First-principles data

* In2Al3As3Sb2 in Imm2, no. 44: PBE0 theoretical band gap 1.69 eV
* intermetallic CoNi5 in P-62m, no. 189: LDA net moment 0.80 μB per atom